Formula	Space group	System	Functional	Remark	Result
Al1 Pt1 Sr2	R3m	-	r²SCAN+rVV10	-	platinum electric field gradient (V_zz) 12.4 ×10²¹ V/m²; (V_xx − V_yy)/V_zz at the Pt site 0.00
ScMgCo	Cmcm	-	r²SCAN + SOC	-	magnetocrystalline anisotropy constant 0.094 MJ/m³; magneto-crystalline anisotropy energy E_MCA 0.033 meV per magnetic atom
rhombohedral IrF3(0001) on top of cubic BAs(110)	-	-	r²SCAN+rVV10	-	work of interfacial separation 1.55 J/m^2
InSe(0001) (P-6m2) grown on rhombohedral CrGeTe3(0001)	-	-	r²SCAN+rVV10 with HSE06 band edges	this method missed its lab check	valence-band offset (InSe minus CrGeTe3) -0.49 eV; conduction-band offset (InSe minus CrGeTe3) 0.07 eV
O1 Pb1 Yb3	Pm-3m	negative charge carriers (e⁻)	HSE06 + SOC	-	absolute Seebeck coefficient S(T = 900 K) at doping level N = 1e+18 cm⁻³ -32 μV/K; absolute Seebeck coefficient S(T = 900 K) at doping level N = 1e+19 cm⁻³ -50 μV/K; absolute Seebeck coefficient S(T = 900 K) at doping level N = 1e+20 cm⁻³ -124 μV/K; absolute Seebeck coefficient S(T = 900 K) at doping level N = 1e+21 cm⁻³ -41 μV/K
VWO4	Cmcm	-	r²SCAN+U	-	energy above the convex hull 0.0 meV per atom; ρ 7.58 g cm⁻³
Ca1 La1 Sb1	I4/mmm	121Sb Mössbauer effect	r²SCAN+rVV10	-	Sb quadrupole coupling constant 0.38 mm/s; antimony electric field gradient (V_zz) -0.87 ×10²¹ V/m²
Au1 Ge1 Sc1	Pnma	-	r2SCAN	-	gold electric field gradient (V_zz) -8.59 ×10²¹ V/m²; (V_xx − V_yy)/V_zz at the Au site 0.53
As1 Co1 Ir1 O6	P-31c	-	r²SCAN+U	-	iridium electric field gradient (V_zz) 3.50 ×10²¹ V/m²; (V_xx − V_yy)/V_zz at the Ir site 0.00
O2 Po1	Fm-3m	niobium on the polonium site	r²SCAN with HSE06 band edges	-	E(0/+1) - E_VBM 2.58 eV; E_CBM - E(0/+1) 0.00 eV
As4 La2 Ni3 Ru1	P-4m2	-	r2SCAN	-	energy above the convex hull 47 meV per atom
M-LiTa3O8	-	native oxygen interstitial, in the growth that favours it most	r²SCAN with HSE06 band edges	-	charge-state +3 formation energy (E_F at the VB maximum) -0.68 eV; charge-state +2 formation energy (E_F at the VB maximum) 0.10 eV; charge-state +1 formation energy (E_F at the VB maximum) 1.17 eV; charge-state 0 formation energy (E_F at the VB maximum) 2.98 eV; charge-state -1 formation energy (E_F at the VB maximum) 5.97 eV; charge-state -2 formation energy (E_F at the VB maximum) 7.69 eV
Au1 Ca2 Sn2 Zn1	P-6m2	197Au Mössbauer effect	r2SCAN	-	quadrupole splitting ΔE_Q of Au 3.36 mm/s; gold electric field gradient (V_zz) 31.7 ×10²¹ V/m²; (V_xx − V_yy)/V_zz at the Au site 0.00
amorphous HfO2	-	sulfur on the oxygen site, mean over sites, Fermi level at the valence band's top, against orthorhombic S8 and O2 molecules	r2SCAN	the same calculation in HSE06 failed its lab check; a learned potential made the glass	formation energy of the defect with charge +2 1.09 eV
Ba4P2O	Cmce	-	HSE06 + SOC	-	intrinsic Seebeck coefficient along the b axis at 900 K -122 μV/K
Bi1 O8 P2 Y1	I-4m2	lead on the bismuth site, in the growth that favours it most	r²SCAN with HSE06 band edges	-	formation energy with the Fermi level at midgap -0.27 eV
Cs2 Ge1 Se4	C2/m	-	r²SCAN + SOC	-	conductivity-to-relaxation-time ratio (undoped, most conductive direction, 900 K) 9.6e-05 ×10¹⁸ per Ω m s; relaxation-time-normalized conductivity at 900 K (undoped, second-highest principal value) 1.2e-05 ×10¹⁸ per Ω m s; lowest principal conductivity over scattering time at 900 K without doping 6.3e-06 ×10¹⁸ per Ω m s
γ-Ni31Si12	-	-	r2SCAN	-	lowest plasmon energy 19.79 eV
Cu1 Ga1 O3 S1 Sr2	P4/nmm	magnesium on the gallium site, in the growth that favours it most	r²SCAN with HSE06 band edges	-	charge-state 0 formation energy (E_F at the VB maximum) 0.63 eV; charge-state -1 formation energy (E_F at the VB maximum) 0.73 eV
ordered NbTe0.5S1.5	Pm	-	r²SCAN+rVV10	-	one-dimensional rms displacement of Nb atoms at 298 K 0.083 angstrom; one-dimensional rms displacement of Te atoms at 298 K 0.088 angstrom; one-dimensional rms displacement of S atoms at 298 K 0.090 angstrom
In2 Mg1 Ni1 Rh4	P4/mmm	-	r²SCAN + SOC	-	magnetocrystalline anisotropy constant -0.030 MJ/m³; magneto-crystalline anisotropy energy E_MCA -0.023 meV per magnetic atom
Mn2 O5 V1	C2/c	-	r²SCAN+U shifted to the HSE06 gap	-	optical absorption coefficient for vertical transitions at a wavelength of 589 nm 16 per μm
Au1 Cs1 S1	Cmcm	-	r²SCAN+rVV10	-	gold electric field gradient (V_zz) -56.2 ×10²¹ V/m²; (V_xx − V_yy)/V_zz at the Au site 0.10
cubic ThRh3(110) contact on rhombohedral Ba2BiSbO6(11-20)	-	-	r²SCAN+rVV10 with HSE06 band edges	this method failed a lab check: a barrier's change between two metals on one substrate	E_c − E_F at the interface 0.70 eV